| Crystal | Symmetry | Method | Result |
|---|---|---|---|
| LiK7Si8 | Pa-3 | r²SCAN | crystal density 1.72 g/cm^3; energy relative to competing phases -16 meV atom⁻¹; crystal binding energy relative to isolated atoms 2.98 eV per atom |
| CuAsSe2 | P3m1 | r2SCAN+rVV10 | mean atomic volume 20.8 Å^3/atom |